Calculated properties

crystal & system & functional & remark & ¹¹⁵In quadrupolar coupling constant C_Q [MHz] \\
\hline
amorphous-phase InGaZnO4 & In atom (bonded to 5 O at 2.05 to 2.18 Å), defect-free, melt-quenched sample 1 & r2SCAN with semicore states & such values missed their lab check, which had only other elements; a learned potential made the glass & 260 \\